| compound | space group | theory | remark | result |
|---|---|---|---|---|
| trigonal vanadium diselenide | No. 164 | PBE+D3(BJ) | - | mean Fermi velocity ⟨vF⟩ 3.301 10⁵ m/s; spin polarisation near the Fermi level -1.05 %; maximum atom-resolved spin moment 0.481 Bohr magnetons |
| tetragonal TaVN2 | No. 123 | r²SCAN | doubtful | mean Fermi velocity ⟨vF⟩ 4.276 10⁵ m/s |